formula, space group, theory, Ni–N nearest-neighbor distance [angstrom], Ca–N nearest-neighbor distance [angstrom], Ca–Au nearest-neighbor distance [angstrom]
AuNiCa₂N, P4/mmm, r²SCAN, 1.80, 2.49, 3.07